Calculated properties

[RPBE] Ag/Cu(110) (single adatom, 3% biaxial compression) (remark: the same calculation in r2SCAN+rVV10 missed its lab check on metal adatoms): adsorption energy referenced to the isolated gas-phase atom (negative if bound) = -2.055 eV
[r²SCAN+rVV10] single Co adatom on the Ru_0.75Ir_0.25 top layer of Ru(0001) (remark: this method missed its lab check on metal adatoms; the program warned about an electronic state; the added element's arrangement is assumed): adsorption energy referenced to the isolated gas-phase atom (negative if bound) = -4.019 eV
[r²SCAN+rVV10] one Cu atom adsorbed on two Ru monolayers grown pseudomorphically on Pt(111) (remark: this method missed its lab check on metal adatoms; the added element's arrangement is assumed): adsorption energy referenced to the isolated gas-phase atom (negative if bound) = -3.532 eV